Computed values

[PBEsol] Ni2PtSi4Ti in Pm: mean bond length between the Ti site and its 13 nearest neighbours = 2.880 angstrom